First-principles data

Formula; Case; Theory; Remark; Result
*Al(C2H5)F2 → *Al(C2H5)F + *F on the Al/Ru-terminated RuAl(110) facet; -; harmonic transition-state theory on r²SCAN+rVV10//rev-vdW-DF2; "the same calculation in rev-vdW-DF2 missed its lab check on barriers; the slab's lower magnetic state isn't used"; "lg(k_fwd/s⁻¹) at 200 °C 7.4; lg(k_fwd/s⁻¹) at 300 °C 8.7; lg(k_fwd/s⁻¹) at 400 °C 9.7; log₁₀(k_−1/s⁻¹), reverse step, per site with θ = 1 for each reacting adsorbate, T = 300 °C 13.1; log10 γ at 300 °C, γ = reaction probability per gas-surface collision 0.0"
the reaction Al(N(CH3)2)(Cp)* → Al(N(CH3)2)* + (Cp)* on Al-terminated NiAl(100); -; harmonic transition-state theory on RPBE//rev-vdW-DF2; "an adsorbate's ring lies on the surface, and has nearly left its metal; the saddle is mainly another motion than the bond's breaking"; "lg(k_fwd/s⁻¹) at 200 °C 4.9; lg(k_fwd/s⁻¹) at 300 °C 6.6; lg(k_fwd/s⁻¹) at 400 °C 7.7"
*CHCHCHCCHCH + *O → *CHCHCCHCHC + *OH on Rh(100); -; harmonic transition-state theory on optB88-vdW//rev-vdW-DF2; the same calculation in rev-vdW-DF2 missed its lab check on barriers; "log10 of the forward rate constant in site⁻¹ s⁻¹ at 200 °C and unit coverages 6.2; log10 of the forward rate constant in site⁻¹ s⁻¹ at 300 °C and unit coverages 7.3; log10 of the forward rate constant in site⁻¹ s⁻¹ at 400 °C and unit coverages 8.0; log₁₀(k_−1/s⁻¹), reverse step, per site with θ = 1 for each reacting adsorbate, T = 300 °C 6.2"
the reaction MoF6* + Si* → MoF5* + SiF* on Mo(111); -; harmonic transition-state theory on r²SCAN+rVV10//rev-vdW-DF2; "the same calculation in rev-vdW-DF2 missed its lab check on barriers; the path may rise further; only an estimate, as no saddle converged"; "log10 of the forward rate constant in site⁻¹ s⁻¹ at 200 °C and unit coverages 11.7; log10 of the forward rate constant in site⁻¹ s⁻¹ at 300 °C and unit coverages 11.7; log10 of the forward rate constant in site⁻¹ s⁻¹ at 400 °C and unit coverages 11.7; log₁₀(k_−1/s⁻¹), reverse step, per site with θ = 1 for each reacting adsorbate, T = 300 °C -3.1"
elementary step O2* → 2O* on Ir(211) in the presence of 1.8 CH2CHCH2* per nm²; supercell area of 1.09 nm²; harmonic transition-state theory on optB88-vdW//rev-vdW-DF2; "the same calculation in rev-vdW-DF2 missed its lab check on clean surfaces' barriers; no saddle was found on the path"; "lg(k_fwd/s⁻¹) at 200 °C 12.9; lg(k_fwd/s⁻¹) at 300 °C 13.0; lg(k_fwd/s⁻¹) at 400 °C 13.1; log₁₀(k_−1/s⁻¹), reverse step, per site with θ = 1 for each reacting adsorbate, T = 300 °C -8.6"
reaction HCOOH* → HCO* + OH* on Ru(0001) precovered with 3.1 Me-amd per nm²; 1.59 nm² cell, Me-amd: N,N'-dimethylacetamidinate; harmonic transition-state theory on r²SCAN+rVV10//rev-vdW-DF2; the same calculation in rev-vdW-DF2 missed its lab check on clean surfaces' barriers; "lg(k_fwd/s⁻¹) at 200 °C 8.7; lg(k_fwd/s⁻¹) at 300 °C 9.1; lg(k_fwd/s⁻¹) at 400 °C 9.5"
reaction Al(CH3CH(CH2)CH3)(iPr-amd)* → Al(iPr-amd)* + CH3CH(CH2)CH3* on Al/Cu-terminated θ-CuAl2(101); iPr-amd: N,N'-diisopropylacetamidinate; harmonic transition-state theory on r²SCAN+rVV10//rev-vdW-DF2; the same calculation in rev-vdW-DF2 missed its lab check on barriers; "lg(k_fwd/s⁻¹) at 200 °C 6.6; lg(k_fwd/s⁻¹) at 300 °C 7.8; lg(k_fwd/s⁻¹) at 400 °C 8.7; log₁₀(k_−1/s⁻¹), reverse step, per site with θ = 1 for each reacting adsorbate, T = 300 °C 10.1"
reaction TiCpCl3* → TiCl3* + (Cp)* on Si-terminated C54-TiSi2(111) precovered with 8.8 Si per nm²; supercell area of 1.36 nm²; harmonic transition-state theory on rev-vdW-DF2; "this method missed its lab check on clean surfaces' barriers; may be too fast, as any rise to the separated fragments isn't counted"; "lg(k_fwd/s⁻¹) at 200 °C -3.9; lg(k_fwd/s⁻¹) at 300 °C -1.1; lg(k_fwd/s⁻¹) at 400 °C 0.9; log10 γ at 300 °C, γ = reaction probability per gas-surface collision -13.6"
H2* → 2 H* on Al-terminated Al3Ti(110) with 17.1 Al atoms per nm² preadsorbed; supercell area of 1.4 nm²; harmonic transition-state theory on r²SCAN+rVV10//rev-vdW-DF2; "the same calculation in rev-vdW-DF2 missed its lab check on clean surfaces' barriers; DFT didn't follow the whole path"; "lg(k_fwd/s⁻¹) at 200 °C -0.2; lg(k_fwd/s⁻¹) at 300 °C 1.5; lg(k_fwd/s⁻¹) at 400 °C 2.7; log₁₀(k_−1/s⁻¹), reverse step, per site with θ = 1 for each reacting adsorbate, T = 300 °C 4.5; log10 γ at 300 °C, γ = reaction probability per gas-surface collision -9.8"